CdSnSiGeO₇ (P1)
functional: GGA-PBEsol
energy relative to the composition-weighted average of CdSnGe₂O₇ and CdSnSi₂O₇ in their C2 forms: 1.919 meV per atom